{"compound": "Mg3IrIn", "space_group": "P21/m", "method": "DFT-r2SCAN", "incompressibility [GPa]": 75}
{"compound": "MnAu2Zn8", "space_group": "Immm", "method": "DFT-r2SCAN", "elastic constant C11 [GPa]": 177, "elastic constant C12 [GPa]": 74.8, "elastic constant C13 [GPa]": 102, "elastic constant C22 [GPa]": 108, "elastic constant C23 [GPa]": 88.3, "elastic constant C33 [GPa]": 115}